Compound & Symmetry & System & Theory & Result \\
\hline
PbIrF6 & R-3, rhombohedral & - & HLE17 & net magnetization 0.12 μ_B/atom \\
C3H9In & P42/n, tetragonal & at p = 4.5 GPa & vdW-DF-cx & calculated direct gap E_g,dir 3.798 eV \\
VZr2TaSi4 & Pmmm & at 12 GPa & WC & D(E) averaged from about 0.2 eV below to about 0.2 eV above E_F 0.462 states/eV per atom \\
C6N4 & P21/c, monoclinic & - & HSE06+D3(BJ) & V/N 15.6 Å3/atom \\